Crystal & Symmetry & Functional & Result \\
\hline
NiGa2CrO6 & C2/c & r2SCAN+U & average frequency weighted by the Ni partial VDOS 233 cm⁻¹; average frequency weighted by the Ga partial VDOS 247 cm⁻¹; average frequency weighted by the Cr partial VDOS 327 cm⁻¹; average frequency weighted by the O partial VDOS 472 cm⁻¹ \\
HgCN$_{2}$ (mercury(II) cyanamide) & No. 14 & r2SCAN+rVV10 and r2SCAN & Fröhlich coupling constant α for electrons 4.19; conduction-band polaron binding energy 119 meV; e⁻ polaron eff. mass 4.1 m₀; hole polaron coupling constant (Froehlich alpha) 3.49; polaron binding energy for holes 102 meV; polaron-renormalized hole effective mass 2.6 m₀ \\
Sc$_{6}$Pd$_{7}$Al$_{16}$ & No. 225 & r2SCAN meta-GGA & average linear thermal expansion coefficient at 100 K 6.6 ppm/K; average linear thermal expansion coefficient at 200 K 10.4 ppm/K; average linear thermal expansion coefficient at 300 K 11.6 ppm/K; average linear thermal expansion coefficient at 400 K 12.1 ppm/K; average linear thermal expansion coefficient at 500 K 12.4 ppm/K; average linear thermal expansion coefficient at 700 K 12.6 ppm/K \\
Ag$_{2}$GaAlTe$_{4}$ & No. 82 & r2SCAN and r2SCAN+rVV10 & max. EO coefficient r$_{ij}$ 6.59 pm/V; max. electro-optic FOM (n³r) 169 pm/V; highest n³r normalized by the relative permittivity in the field direction 15.9 pm/V \\